Calculations on BaZn3V2O8(OH)2 in R-3m with HSE06 yield a calculated least direct gap of 4.84 eV and a calculated band gap with spin-orbit coupling of 4.65 eV.

As measured, AlPO4 (phase not stated) has an optical gap of 8.1 eV. Calculations on AlPO4-11 in Ima2 with HSE06 yield a calculated least direct gap of 7.41 eV and a calculated band gap with spin-orbit coupling of 7.41 eV.

Calculations on Ba2Pt6GaSn in C2/m with r2SCAN yield a states at Fermi level with spin-orbit coupling of 0.36 per eV per atom.

Calculations on Ni8In2Bi in P4/mmm with r2SCAN yield an energy of formation of 0.0 eV per atom.